r²SCAN+rVV10 predicts that KVMoO6 (P-1) has a G-modulus of 21 GPa and a tensile modulus of 53 GPa.

PBE predicts that ErNiGe2 (Immm) (remark: 4f moments left out) has a magnetization M of 0.00 μB/atom.

r2SCAN gives Mg2SnS4 (I-4) an E_form of -1.10 eV per atom.

DD-RSH-CAM with spin-orbit coupling predicts that AgGaGeSe4 (I-4) has a theoretical DD-RSH-CAM minimum direct gap minus fundamental gap of 0.00 eV.

r²SCAN+rVV10 predicts that K2SbAs3Te2 (P-1) has a cell volume per atom of 32.8 Å3/atom.

HSE06 predicts that CsBiP2S6 (Pc) has a theoretical smallest direct gap of 2.42 eV.

HSE06 predicts that CsPd2AuSe4 (Cmmm) has a theoretical smallest direct gap of 1.31 eV.

r2SCAN predicts that PbLu2TiO6 (P21/m) has an E_form of -3.14 eV per atom.

r²SCAN+U predicts that Sr2NiO3Cl (P4/nmm) has a cell volume per atom of 15.4 Å3/atom.

r2SCAN gives Li3La3Ir2O12 (P1) a ρ of 7.02 g/cm^3, an energy above the convex hull of competing phases of 3 meV atom⁻¹ and an E_coh per atom of 5.51 eV per atom.

r2SCAN predicts that Au2Sn4P3 (R-3m) has a cell volume per atom of 22.6 Å3/atom.

r2SCAN predicts that Be2AlCl2F5 (C2/m) has a magnetization M of 0.00 μB/atom.

PBE predicts that Cs5GdO4 (R3) has a cell volume per atom of 30.5 Å3/atom.

r2SCAN gives ReNiB (Pnma) a G-modulus of 136 GPa and a tensile modulus of 360 GPa.

PBE0 gives lithium aluminum sulfate (LiAl(SO4)2) (Cm) a magnetization M of 0.00 μB/atom.

GW (G₀W₀@r²SCAN) predicts that LaAuO (P4/nmm) (start: r²SCAN) has a theoretical energy band gap of 0.59 eV.

GW (G₀W₀@r²SCAN) gives LuSCl (Pmmn) a theoretical energy band gap of 4.66 eV.

PBE gives LaNi3B2 (P6/mmm) a cell volume per atom of 11.9 Å3/atom.

r2SCAN gives NbVO5 (Cm) a cell volume per atom of 13.1 Å3/atom.

r2SCAN predicts that TlCrSe2 (P63/mmc) has a theoretical energy band gap of 0.00 eV.

PBE gives Rb2BeMnO4 (C2) a cell volume per atom of 14.8 Å3/atom.

PBE gives CsLaAlAsTe2 (Cmcm) a magnetization M of 0.00 μB/atom.

the Hubbard-I limit (on PBEsol, with multiplets scaled as the lanthanides' are) predicts that AlB2-type uranium diboride has a f-ion valence in the Hubbard-I approximation of 4 and an energy cost of promoting an electron from the occupied bands into the f states within Hubbard-I of 1.1 eV.

PBE gives CaNiC2 (Cc) an E_form of -0.17 eV per atom.

r²SCAN+rVV10 predicts that Li2RuCuAs2 (P-4m2) (no spin) has a ρ of 5.93 g/cm^3, an E_coh per atom of 3.76 eV per atom and a Fermi-level density of states of 0.719 per eV per atom.

r2SCAN gives BaPbTc2O6 (Fm-3m) a ρ of 8.20 g/cm^3, an energy above the convex hull of competing phases of 7 meV atom⁻¹ and an E_coh per atom of 5.39 eV per atom.

r2SCAN predicts that the (112) surface of Ca2TiO4 (Pnma) has a specific surface energy of 1.13 J/m².

r2SCAN predicts that NbNiGe (Pnma) has a ρ of 8.78 g/cm^3, an energy above the convex hull of competing phases of -104 meV atom⁻¹, an E_coh per atom of 5.52 eV per atom and a Fermi-level density of states of 0.55 per eV per atom.

PBE predicts that Rb2Ni3S4 (Fmmm) has an E_form of -0.74 eV per atom.

PBE gives Mn2RuP2 (P42/nmc) a cell volume per atom of 13.1 Å3/atom.

HSE06 gives α-silver gallium oxide (R-3m) a magnetization M of 0.00 μB/atom.

r²SCAN+rVV10 gives LaI2 (P21/m) a max. atomic moment of 0.40 μ_B, a magnetisation μ_0M of 0.00 T and an energy gain of the FM state over the most stable alternative spin configuration of -3.6 meV per magnetic atom.